DFT results

Task: estimate the HSE06 result for CdGePAs (C2).
Answer: total-energy difference E − E(ordered Cc) 3.307 meV atom⁻¹

Task: estimate the vdW-DF-C09 result for MgCd2Te3 (Cm) (Cm order) (remark: doubtful: it includes the strain energy of another functional's geometry).
Answer: total-energy difference E − E(ordered Cc) -0.383 meV atom⁻¹

Task: estimate the PBEsol result for Cu₂GeS₃ (Cm) (Imm2 ordered phase).
Answer: total-energy difference E − E(ordered Cc) 0.798 meV atom⁻¹

Task: estimate the AM05 result for HgZnSeTe (P1) (P1 configuration, 58% heteroatomic pairs) (remark: doubtful: it includes the strain energy of another functional's geometry).
Answer: total-energy difference E − E(ordered Cc) 6.996 meV atom⁻¹

Q: What does r2SCAN+SOC give for CuInSeS (Cc) (P1 configuration, 67% heteroatomic pairs) (remark: doubtful: it includes the strain energy of another functional's geometry)?
A: The total-energy difference E − E(ordered Cc) is -0.008 meV atom⁻¹.

Task: estimate the HSE06 result for AlGaSSe₂ (Cm) (Cm configuration, 57% heteroatomic pairs).
Answer: total-energy difference E − E(ordered Cc) -0.735 meV atom⁻¹

Task: estimate the AM05 result for InAl₂As₃ (indium aluminum arsenide) (Cm) (Cm ordered phase).
Answer: total-energy difference E − E(ordered Cc) 8.530 meV atom⁻¹

Task: estimate the TM result for Mg₃S₂Se (Cm).
Answer: total-energy difference E − E(ordered Cc) 2.669 meV atom⁻¹